| Crystal | Case | Method | Remark | Log10 of the rate of crossing the barrier in s⁻¹ (from the gas at 1 Torr, per free site, 400 °C) | Log10 of the rate of crossing the barrier in s⁻¹ (from the gas at 1 Torr, per free site, 600 °C) | Log10 of the rate of crossing the barrier in s⁻¹ (from the gas at 1 Torr, per free site, 800 °C) | Log10 of the rate of crossing the barrier in s⁻¹ (from the gas at 1 Torr, per free site, 1000 °C) | Log10 of the rate constant of crossing the barrier in s⁻¹ (from the adsorbed state, 400 °C) | Log10 of the rate constant of crossing the barrier in s⁻¹ (from the adsorbed state, 600 °C) |
|---|---|---|---|---|---|---|---|---|---|
| H-passivated Si(001)-(2×1) with rebonded SB step edges | reaction SiH4(g) + H* → SiH3* + H2(g) (exchange with a surface group; the molecule's Si atom gives one of its own H atoms to the leaving group, and takes the surface's) at a surface Si atom that is rebonded to a step, surface supercell of 4.73 nm² | transition-state theory on ωB97M-V//r2SCAN+rVV10 | not checked against measurements | -11.2 | -7.4 | -5.0 | -3.3 | -4.4 | -0.4 |